[binary-encounter-Bethe (BEB) theory on G0W0 levels//ωB97X-D3(BJ)] gaseous GaMe2(SiH3), name: dimethyl(silyl)gallium (remark: not checked against measurements): total electron-impact ionization cross section at 70 eV = 14.7 Å², total electron-impact ionization cross section at 100 eV = 14.0 Å², total electron-impact ionization cross section at 200 eV = 10.9 Å², total electron-impact ionization cross section at 500 eV = 6.46 Å², total electron-impact ionization cross section at 1000 eV = 3.98 Å²
[HSE06] 3C-carborundum (F-43m), vanadium substituting for silicon, 3C polytype, charge 0, spin 1/2, about D2d symmetry, nucleus: C with 3 Si at 1.87 to 1.88 Å and 1 V at 1.96 Å, 1.96 Å from the atom with the most spin, mean of 4 alike: isotropic ¹³C hyperfine coupling a = -19.2 MHz, axial ¹³C hyperfine coupling b (A∥ = a + 2b) = 0.86 MHz, net spin on the atom (in its Voronoi cell) = -0.017 electrons, net s spin on the atom (in its PAW sphere) = -0.003 electrons, net p spin on the atom (in its PAW sphere) = -0.020 electrons
[one-shot HSE06 on r²SCAN+rVV10 orbitals and geometries] freestanding ZrO2 membrane with (001) faces and 6 cation layers, derived from the monoclinic P21/c polymorph, 2×1 cell, bare, doped with 2 Al for Zr and 1 O vacancy per 54 Å² cell, dopants in the second cation layer (remark: not checked against measurements): solution energy (taking up corundum and giving off monoclinic ZrO2) = 0.642 eV per Al
[harmonic transition-state theory on RPBE//rev-vdW-DF2] reaction MoCp(CO)2(NO)* → Mo(cyclo[CCHCHCHCH])(CO)2(NO)* + H* on Mo(110) precovered with 9.1 CO per nm², 1.75 nm² cell (remark: the barrier may be too high, as the path starts above the reactants' lowest state; the layer rearranges into a higher form than its reference, and a lower one may exist; any barrier to entering the layer is left out; may be too fast, as any rise to the separated fragments isn't counted): log10 of the reaction probability per collision from the gas (300 °C, if the layer doesn't block it) = -25.5
[PBEsol (partly with r²SCAN force constants) + T-matrix and Boltzmann transport] ZnTe (zinc telluride) (F-43m), phosphorus substituting for tellurium, charge -1, no free-carrier scattering, 1e20 defects/cm³ (remark: the same calculation in r2SCAN missed its lab check on dopants that give free carriers; the defect's scattering is probably a little low): mean phonon-defect scattering rate from the force-constant change alone (0.5 THz) = 0.016 ns⁻¹, mean phonon-defect scattering rate from the force-constant change alone (1 THz) = 0.68 ns⁻¹, mean phonon-defect scattering rate from the force-constant change alone (1.5 THz) = 11 ns⁻¹, mean phonon-defect scattering rate from the force-constant change alone (2 THz) = 17 ns⁻¹
[LAK with a full core hole on r²SCAN geometries] amorphous ternary oxide containing indium and gallium in a mole ratio of 1 to 2, O atom (neighbours Ga at 1.83 Å (which has 4 O), Ga at 1.86 Å (4 O), Ga at 1.94 Å (3 O); 3.0 Å from the defect) at an O vacancy (charge 0; the missing O was bonded to 1 In and 2 Ga; nearest metals Ga at 1.6 Å, Ga at 1.7 Å, In at 2.2 Å, In at 3.3 Å and Ga at 3.5 Å), 1 eV broadening, energy scale calibrated to ZnO's measured peak (remark: such values missed their lab check; a learned potential made the glass): onset of the O K-edge absorption (where the cross-section reaches 0.25 Mb) = 532.73 eV, centroid of the O K-edge absorption (over 528 to 548 eV) = 539.03 eV, peak energy of the O K-edge absorption (1st of 3 peaks) = 536.8 eV, peak energy of the O K-edge absorption (2nd of 3 peaks) = 539.6 eV, peak energy of the O K-edge absorption (3rd of 3 peaks) = 544.3 eV
[HSE06] C on O's site with added H near the interface of amorphous SiO2 on amorphous InGaZnO4 (model 2), 1.7 Å into the amorphous SiO2 from interface 1 (remark: one site in one model; includes a wider rearrangement of the stack; an unsure charge correction; the passivant doesn't stay bonded at the defect; a nearby site is lower; a lower state of another sort isn't counted; not checked against measurements): binding energy (positive if bound) relative to interstitial H 5.0 Å into the amorphous SiO2 (Fermi level at the VBM of amorphous InGaZnO4) = -0.26 eV, binding energy (positive if bound) relative to interstitial H 5.0 Å into the amorphous SiO2 (Fermi level at mid-gap of amorphous InGaZnO4) = -0.26 eV
[RPBE//rev-vdW-DF2] adsorbed SiCl3N(CH3)2 splitting into adsorbed N(CH3)2 and SiCl3 on tetragonal MoSi2(110) with Mo/Si termination (remark: only an estimate, as no saddle converged; the reactant is unbound in this method, so this means little): activation barrier from the adsorbed reactant = 0.76 eV
[RPBE on r²SCAN geometries] Ni3Si (trinickel silicide) (Pm-3m), vacancy-mediated lithium diffusion, on Ni's site, paired with a vacancy of Ni, rich limits set by the pure elements or spontaneous vacancies, ignoring other compounds (remark: the same calculation in r2SCAN missed its lab check; an upper bound; diffusion in real samples may be far faster): activation energy of diffusion with equilibrium vacancies (Ni-rich) = 2.23 eV, activation energy of diffusion with equilibrium vacancies (Si-rich) = 1.67 eV
[r²SCAN+rVV10] tetragonal ZrO2 (P42/nmc) with anion-sublattice substitution of 3.12% N and 3.12% F, stress-free, Zr32O60N2F2 cell: mean bond length of F = 2.213 Å
[r2SCAN] amorphous Ga-Zn oxide (Ga:Zn = 1:5), O atom (neighbours Zn at 1.87 Å (which has 4 O), Zn at 1.91 Å (4 O), Zn at 2.01 Å (4 O), Zn at 2.02 Å (4 O)), defect-free, quenched sample 6 (remark: not checked against measurements; a learned potential made the glass): initial-state O 1s binding-energy shift (relative to its element's mean in the defect-free film) = 0.04 eV
[r2SCAN] germanium-I, substitutional silicon dopant complexed with a substitutional nitrogen dopant, at the measured lattice, charge -1, Cs symmetry, local vibrational mode: the 5th highest of 5, an asymmetric Ge-Si-Ge stretch: isotope shift of the harmonic wavenumber (³⁰Si in place of ²⁸Si at the defect's Si) = -8.2 cm-1, isotope shift of the harmonic wavenumber (¹⁵N in place of ¹⁴N at the defect's N) = -0.6 cm-1